Calculated properties

aqueous-phase [Ta(C2H6O7P2)(OH)3(H2O)], octahedral, singlet, ligand bound by 2 phosphoryl O, protonated at alcohol O and phosphoryl O ×2; ligand, in any protonation state: 1-hydroxyethane-1,1-diphosphonate / B3LYP-D4/C-PCM with 12 explicit outer waters / avg. d(Ta–O_phosphoryl) 2.070 Å / average Ta–O distance to the hydroxo ligands 1.906 Å / d_avg(Ta–OH₂) 2.253 Å / H-bond count with outer waters (solute as donor) 7 / hydrogen-bond number N_HB (donor: outer waters, acceptor: solute) 5